First-principles data

DFT-HSE06 predicts that Tl2SiS3 in P-1 has a calculated E<sub>gap</sub> of 2.64 eV. In the lab, it shows a band gap of 2.6 eV.